Computed values

Compound & Space group & System & Functional & Result \\
\hline
Ti$_4$RuO$_{10}$ & No. 136 & - & HSE06 & theoretical smallest direct band-gap energy E$_g$,dir 2.19 eV \\
Si$_2$PNCl$_2$ & No. 143 & - & r2SCAN & atomic volume 25.5 Å³/atom \\
In$_2$Ga$_7$AlAs$_{10}$ & No. 1 & - & r²SCAN+rVV10 & bulk modulus B$_0$ 72 GPa \\
B9C2N9 & P-6m2 & - & r²SCAN+rVV10 & bulk modulus B$_0$ 148 GPa \\
BaSc$_2$In$_2$O & No. 123 & - & r2SCAN & enthalpy of formation -1.27 eV atom⁻¹ \\
WCo2Ru & Cmcm & - & r2SCAN & volumetric mass density 13.44 g/cc; energy relative to competing phases 60 meV/atom; energy of cohesion 5.89 eV atom⁻¹; Fermi-level density of states 0.49 per eV per atom \\
Zn$_2$SnSiN$_4$ & No. 7 & - & HSE06 & theoretical VBM–CBM gap 2.92 eV \\
MgTi$_2$N$_3$ & No. 12 & - & r2SCAN & atomic volume 9.6 Å³/atom \\
ThTeS & Pnma & - & r2SCAN & enthalpy of formation -1.95 eV atom⁻¹ \\
ScIrO$_3$ & No. 148 & - & r2SCAN & volumetric mass density 8.39 g/cc; energy relative to competing phases 214 meV/atom; energy of cohesion 6.08 eV atom⁻¹ \\
Au6In5GeSe12 & P1 & - & r2SCAN & theoretical E$_g$ (with SOC) 0.25 eV \\
Ti3Ru6AlSi2 & Fddd & (113) surface & r2SCAN & surface energy per unit area 2.98 J/m2 \\